First-principles data

compound	symmetry	system	theory	remark	result
Li2CN2	I4/mmm	V on Li's site	HSE	-	E(2+/+) - E<sub>VBM</sub> 1.33 eV; E<sub>CBM</sub> - E(2+/+) 3.57 eV; E(+/0) - E<sub>VBM</sub> 3.45 eV; E<sub>CBM</sub> - E(+/0) 1.44 eV; E(0/−) - E<sub>VBM</sub> 4.09 eV; E<sub>CBM</sub> - E(0/−) 0.81 eV
MgZn2(AsO4)2	P21/c	Si on As's site	r²SCAN with HSE06 band edges	-	E(0/−) - E<sub>VBM</sub> 2.08 eV; E<sub>CBM</sub> - E(0/−) 2.81 eV
pseudowollastonite (calcium metasilicate)	C2/c	N incorporated on the O sublattice, site 8f at 0.11 0.33 0.12	HSE	further charges may be stable	E(0/−) - E<sub>VBM</sub> 2.11 eV; E<sub>CBM</sub> - E(0/−) 4.43 eV
Tb<sub>3</sub>ONSe<sub>2</sub>	C2/m	Se vacancy defect, site 4i at 0.37 0 0.53	DD-RSH-CAM	further charges may be stable; 4f levels left out	E(2+/+) - E<sub>VBM</sub> 2.01 eV; E<sub>CBM</sub> - E(2+/+) 1.27 eV; E(+/0) - E<sub>VBM</sub> 2.68 eV; E<sub>CBM</sub> - E(+/0) 0.60 eV